Computed values

## TaSiGe2 [R3m]
LAK results
theoretical band gap: 0.00 eV

## Pd3Au3Sb2 [R-3m]
DFT (PBE) results
volume: 18.6 Å³ per atom

## MnPtTe2 [Pmma]
DFT (PBE) results
net moment: 0.78 μB per atom

## WK2O4 [C2/m], P = 6 GPa
DFT (PBEsol) results
remark: doubtful
hole mass (harmonic mean over directions): 3.873 m_e

## MgHfO3 [C2/m]
DFT (PBE) results
density: 6.370 g/cm³
mean distance to the nearest neighbour: 1.966 Å
lattice constant a: 13.01 Å
lattice constant b: 3.367 Å
lattice constant c: 6.136 Å
β of the conventional cell: 103.3 °

## ZnPbCs2Br6 [Pmm2], P = 2 GPa
DFT-LDA results
lattice constant a: 5.544 Å
lattice constant b: 9.879 Å
lattice constant c: 5.741 Å
density: 5.375 g/cm³
mean distance to the nearest neighbour: 2.768 Å
shortest distance from Cs to its first shell of neighbours: 3.604 Å

## Hg2AsCl [P3m1]
DFT (PBE) results
remark: doubtful
volume: 32.4 Å³ per atom

## GeZrO4 [P-4m2]
GW (G0W0 from LDA) results
theoretical band gap: 2.00 eV

## ordered V5Ge1.5Si1.5 [Fmm2]
DFT (PBE) results
net moment: 0.00 μB per atom

## CoNiGeSi [P4mm], +3% biaxial strain in the (100) plane
DFT (PBEsol) results
volume: 12.0 Å³ per atom

## Sr2VFeO5 [Fmm2]
PBE+U results
largest spin moment on one atom: 4.150 μB

## LaSb2 [Cmce], (001) in-plane biaxial strain of -2.4%
DFT (PBEsol) results
longest distance from Sb to its first shell of neighbours: 3.488 Å
strain normal to the (001) plane: 2.978 %